Computed values

[r²SCAN] As1 Cu1 Mn1 S4 (Imma, no. 74): Fermi-level DOS projected onto Cu 3d orbitals (per eV per Cu atom) = 0.21, Fermi-level DOS projected onto Mn 3d orbitals (per eV per Mn atom) = 0.43, Fermi-level DOS projected onto As 4s orbitals (per eV per As atom) = 0.19, Fermi-level DOS projected onto As 4p orbitals (per eV per As atom) = 0.037, Fermi-level DOS projected onto S 3p orbitals (per eV per S atom) = 0.35